First-principles data

Hf/1H-NbS<sub>2</sub> free-standing monolayer with one S2 double vacancy, both S atoms of a column removed (one Hf atom), at the transition state for passing through by rev-vdW-DF2 => normal distance to the central plane of the 2D layer 1.48 Å, Bader charge on the Hf atom 1.21 e, Hirshfeld magnetic moment of Hf 0.00 Bohr magnetons, total magnetisation 0.0 Bohr magnetons, minimum Hf–S distance 2.42 Å, minimum Hf–Nb distance 2.93 Å
single Sn atom adsorbed on a free-standing 1H-MoS<sub>2</sub> monolayer containing one substitutional Re at one Mo site, where it lands by r2SCAN+rVV10 (remark: this method missed its lab check) => normal distance to the central plane of the 2D layer 4.03 Å
one H atom on free-standing graphene with a six-atom hole (one ring) whose 6 rim atoms each carry one H, at the transition state for passing through by r2SCAN+rVV10 (remark: changing places with one of the sheet's atoms may be far easier; changing places with one of the sheet's atoms is probably far easier) => d<sub>⊥</sub> from the sheet midplane 0.01 Å, H Bader charge 0.01 e, site-projected magnetic moment of H inside its PAW sphere 0.37 Bohr magnetons, shortest distance from the guest H to the sheet's H 1.81 Å, maximum displacement magnitude u<sub>max</sub> among sheet atoms 0.02 Å, deformation energy E<sub>def</sub> of the sheet 0.00 eV
one Se atom on free-standing monolayer h-BN with a four-atom hole (one B and its three neighbours), where it lands by r2SCAN+rVV10 (remark: bonds of the sheet break open) => d<sub>⊥</sub> from the sheet midplane 1.38 Å, Se Bader charge -0.80 e, site-projected magnetic moment of Se inside its PAW sphere 0.00 Bohr magnetons, nearest-neighbor distance from guest Se to sheet B 1.96 Å, maximum displacement magnitude u<sub>max</sub> among sheet atoms 0.65 Å, total magnetization 0.00 Bohr magnetons
one F atom on a free-standing trigonal-prismatic (1H) MoS<sub>2</sub> monolayer with one missing S in each face at the closest possible spacing, where it lands by r2SCAN+rVV10 => d<sub>⊥</sub> from the sheet midplane 1.32 Å, F Bader charge -0.70 e, site-projected magnetic moment of F inside its PAW sphere 0.00 Bohr magnetons, nearest-neighbor distance from guest F to sheet Mo 2.17 Å, maximum displacement magnitude u<sub>max</sub> among sheet atoms 0.16 Å, total magnetization 1 Bohr magnetons
single Cr adatom on free-standing pristine monolayer 1H-WSe<sub>2</sub> under 4% biaxial tensile strain, where it lands by r2SCAN+rVV10 (remark: this method missed its lab check) => normal distance to the central plane of the 2D layer 2.98 Å
one Sn atom on suspended single-layer 1T-PtSe<sub>2</sub> with a closest-spaced pair of V_Se, one per face, at its deepest site by r2SCAN+rVV10 => normal distance to the central plane of the 2D layer 1.15 Å, Bader charge on the Sn atom 0.95 e, Hirshfeld magnetic moment of Sn 0.00 Bohr magnetons, total magnetisation 0.0 Bohr magnetons, minimum Sn–Pt distance 2.52 Å
Ca/1H-MoSe<sub>2</sub> free-standing monolayer with a four-Se vacancy cluster made of two adjacent empty columns (one Ca atom), at the transition state for passing through by r2SCAN+rVV10 => normal distance to the central plane of the 2D layer 1.96 Å, Bader charge on the Ca atom 1.47 e, Hirshfeld magnetic moment of Ca 0.11 Bohr magnetons, total magnetisation 2 Bohr magnetons, minimum Ca–Se distance 2.83 Å, minimum Ca–Mo distance 3.09 Å
single Pt adatom on free-standing pristine monolayer 1H-WSe<sub>2</sub> under 4% biaxial tensile strain, at the transition state for passing through by r2SCAN+rVV10 (remark: the top is a crossing of two electronic states) => normal distance to the central plane of the 2D layer 1.04 Å, Bader charge on the Pt atom -0.42 e, minimum Pt–Se distance 2.39 Å, minimum Pt–W distance 2.47 Å, sheet deformation energy 4.90 eV
one Ti atom on substrate-free monolayer 1H-WS<sub>2</sub> with a W-centred vacancy complex that includes all six S neighbours, three from each face, at its deepest site by r2SCAN+rVV10 => normal distance to the central plane of the 2D layer 0.00 Å, Bader charge on the Ti atom 1.27 e, Hirshfeld magnetic moment of Ti 1.09 Bohr magnetons, total magnetisation 2 Bohr magnetons, minimum Ti–W distance 2.90 Å
Sr adatom on free-standing 1H-phase MoS<sub>2</sub> monolayer with three missing S columns about a single ring, at the transition state for passing through by r2SCAN+rVV10 => normal distance to the central plane of the 2D layer 0.01 Å, Bader charge on the Sr atom 1.15 e, Hirshfeld magnetic moment of Sr 0.07 Bohr magnetons, total magnetisation 0.0 Bohr magnetons, minimum Sr–Mo distance 2.49 Å, minimum Sr–S distance 2.91 Å
Re single atom on free-standing 1L h-BN with a four-atom vacancy cluster (one N plus three neighbours) terminated by 6 H, one per rim atom, where it lands by r2SCAN+rVV10 (remark: this method missed its lab check) => normal distance to the central plane of the 2D layer 2.94 Å
one Cd atom on suspended single-layer 1T-HfSe<sub>2</sub> with a closest-spaced pair of V_Se, one per face, where it lands by r2SCAN+rVV10 (remark: this method missed its lab check) => normal distance to the central plane of the 2D layer 1.78 Å